Calculated properties

Sc5Cu4Al (P4/mmm), +4.5% uniaxial strain along [100], other dimensions held by HISS => density of electronic states g(E) within roughly 0.2 eV on either side of the Fermi level 0.507 states/eV per atom